First-principles data

Crystal & System & Functional & Remark & Result \\
\hline
otherwise H-saturated Si(110) surface & band of the Si-Cl stretch of Cl bonded to Si (mixed with the motion of the slab's own bonds; one mode per cell) at the reacting site before the step Cl* + H* → HCl(g) (at two bonded surface atoms (Si-Cl and Si-H)), 1.3 nm² surface cell & PBEsol & - & avg. bond length (stretching bonds) 2.095 Å \\
bare α-quartz SiO2(0001), closed by siloxane bridges & band of the antisymmetric C-H stretch of CH2 bonded to C and N (the higher in wavenumber of 2 such; one mode per cell) at the reacting site after the step Hf(NEtMe)4 → Hf(NEtMe)3* + NEtMe*, 1.4 nm² surface cell & r2SCAN+rVV10 & the product may have lower forms & avg. bond length (stretching bonds) 1.086 Å; bond-parallel Cartesian force constant k∥ between the two bonded atoms 31.7 eV/Å² \\